crystal  case  theory  remark  result
B in place of one Ti atom 4.7 Å below the Si-terminated C54-TiSi2(111) surface  axes a < b < c, B relaxes off the site  BEEF-vdW on rescaled rev-vdW-DF2 geometries  the same calculation in rev-vdW-DF2 missed its lab check on pure metals; the clean surface is partly reconstructed; metastable, as the impurity lies lower away from the site  energy change on replacing one titanium atom with boron drawn from gaseous BH3 less 3/2 H2, the removed atom going to solid titanium 3.93 eV
Hf in place of one Rh atom in the top plane of the Rh(100) surface  -  r²SCAN+rVV10 on rescaled rev-vdW-DF2 geometries  the same calculation in rev-vdW-DF2 missed its lab check on pure metals  substitution energy of Hf for Rh relative to bulk Hf and bulk Rh -2.71 eV; segregation energy ΔE_seg referenced to a like site 3.7 Å beneath the surface (negative values favour this site) -0.29 eV